| compound | functional | remark | result |
|---|---|---|---|
| amorphous Si36B26Al24Ca14 oxynitride with 30% N | DFT-r2SCAN | a learned potential made the glass | static dielectric constant 7.433 |
| amorphous TiO₂-doped SiO₂ (11 mol% TiO₂) | r2SCAN with HSE06's shift | a learned potential made the glass | calculated Tauc gap 5.288 eV; refractive index at 633 nm 1.539 |
| amorphous Hf32Te68 oxide | r2SCAN+rVV10 | a learned potential made the glass; this method failed its lab check; its conductivities tend to be low | Allen-Feldman thermal conductivity (600 K) 0.589 W/(m K) |
| amorphous Cu56Ca32B12 | DFT-r2SCAN | a learned potential made the glass; this method failed its lab check | total thermal conductivity (600 K) 9.92 W/(m K) |